* Al2O3 (amorphous, 7.2 surface F per nm²), Cl atom (bonded to B) of intact adsorbed BCl3, adsorbate coverage of 0.90 per nm²: r2SCAN+rVV10 (remark: one small patch, and a learned potential made the glass; the surface is metastable, as it has a lower form; partly dissociated, with a bond stretched by over 18%; at best metastable, as a reacted form is lower; a bond of the surface opens) bond length d(Cl-B) 1.78 Å, vertical offset Δz from the highest non-H atom of the pre-adsorption surface 1.8 Å
* InGaZnO4 (amorphous, 6.9 surface OH per nm²), Cl atom (bonded to B, and to Zn of the surface) of intact adsorbed BCl3, adsorbate coverage of 0.86 per nm²: r2SCAN+rVV10 (remark: one small patch, and a learned potential made the glass; the surface is metastable, as it has a lower form; a bond of the surface opens) bond length d(Cl-B) 2.01 Å, length of the Cl-Zn bond to the substrate 2.42 Å, vertical offset Δz from the highest non-H atom of the pre-adsorption surface -1.3 Å
* bare Al(111) surface, Cl atom (bonded to B, and to Al of the surface; one of 2 alike) of intact adsorbed BCl3, adsorbate coverage of 0.91 per nm²: r2SCAN+rVV10 bond length d(Cl-B) 1.95 Å, length of the Cl-Al bond to the substrate 2.47 Å, vertical offset Δz from the highest non-H atom of the pre-adsorption surface 2.6 Å
* β-Si3N4(0001) slab terminated by 6.0 NH2 and 6.0 NH per square nanometer of surface, Cl atom (bonded to B; accepting an H bond from N; one of 3 alike) of intact adsorbed BCl3, adsorbate coverage of 0.67 per nm²: r2SCAN+rVV10 bond length d(Cl-B) 1.86 Å, H···A distance as acceptor A in N–H···A 2.54 Å, vertical offset Δz from the highest non-H atom of the pre-adsorption surface 2.1 Å
* dried a-SiO2 with strained, exposed Si atoms and 1.4 free OH groups per nm², Cl atom (in BCl2; bonded to B; one of 2 alike) of reacted BCl3 (split into BCl2 (on O) and Cl (on Si)), adsorbate coverage of 0.69 per nm²: r2SCAN+rVV10 (remark: one small patch, and a learned potential made the glass; the surface is metastable, as it has a lower form; other products may be lower) bond length d(Cl-B) 1.75 Å, vertical offset Δz from the highest non-H atom of the pre-adsorption surface 1.6 Å
* bare Ir(111) surface, Cl atom (bonded to B) of intact adsorbed BCl3, adsorbate coverage of 0.98 per nm²: r2SCAN+rVV10 (remark: at best metastable, as a reacted form is lower) bond length d(Cl-B) 1.78 Å, vertical offset Δz from the highest non-H atom of the pre-adsorption surface 3.4 Å